{"compound": "ZrCa3O5", "space_group": "Cmc21, orthorhombic", "method": "r2SCAN meta-GGA", "volume per atom [Å³/atom]": 13.5}
{"compound": "MnMoSb2", "space_group": "P-3m1, trigonal", "method": "r²SCAN+rVV10", "mass per unit volume [g/cm^3]": 7.29, "energy relative to the most stable decomposition products [meV per atom]": 69, "E_coh per atom [eV per atom]": 3.82, "density of states at the Fermi level [per eV per atom]": 0.36}
{"compound": "Ag2LiCl3 (11-23) surface", "space_group": "P-3m1, trigonal", "method": "r2SCAN meta-GGA", "surface energy [J m-2]": 0.28}
{"compound": "NaBa2B17C", "space_group": "Cm", "method": "r2SCAN meta-GGA", "total magnetic moment per atom [μB/atom]": 0.00}